Calculated properties

We ran optB88-vdW on NiCu2Al in P2/m, no. 10 (+3.6% biaxial strain in the (010) plane, other dimensions held) and found that its calculated band gap is 0.00 eV.